Calculated properties

Q: What does r2SCAN+rVV10 give for Bi$_{2}$SnGeSb$_{2}$Te$_{8}$ (Pm, no. 6)?
A: The mean distance d$_{avg}$ of the 6 nearest atoms from the Bi site is 3.159 angstrom.

Q: What does r²SCAN give for Sc$_{4}$BiTeSeS (P2/m, no. 10)?
A: The mean distance d$_{avg}$ of the 6 nearest atoms from the Bi site is 2.926 angstrom.

Q: What does PBEsol give for BiHfZr2N4 (P2/m)?
A: The mean distance d$_{avg}$ of the 6 nearest atoms from the Bi site is 2.476 angstrom.